crystal  space group  functional  magnetization M [μ_B/atom]
hexagonal SrCuSi  P6_3/mmc  DFT-r2SCAN  0.00